Computed values

| Formula | Symmetry | Case | Method | Remark | Result |
|---|---|---|---|---|---|
| SiO<sub>2</sub>(101) (α-cristobalite, single SiOH: 4.9 nm⁻²) | - | C atom (in C8H17FeN2; bonded to 3 H and C; C-C 1.50 Å) of the adsorbed product of the step O-H* + Fe(iPr-amd)2 → O-Fe(iPr-amd)* + HiPr-amd (iPr-amd = N,N'-diisopropylacetamidinato), coverage 0.61 per nm² | r2SCAN ΔSCF on r2SCAN+rVV10 geometries | not checked against measurements; the product may have lower forms; less sure, as electrons probably drifted into a level that the hole pulls down | C 1s binding energy shift relative to C bonded to 4 H in gas-phase CH<sub>4</sub> -0.09 eV; final-state contribution to the C 1s core-level shift relative to C bonded to 4 H in gas-phase CH<sub>4</sub> -1.47 eV |
| monoclinic hafnium dioxide | P2<sub>1</sub>/c | complex formed by an aluminum atom occupying a hafnium lattice site and a titanium atom occupying a hafnium lattice site, charge 0, spin 1/2, about C1 symmetry | r2SCAN on HSE06 geometries | a lower, rearranged state exists | total aluminum spin population -0.01 electrons; total hafnium spin population -0.02 electrons; total oxygen spin population 1.05 electrons; total titanium spin population -0.02 electrons |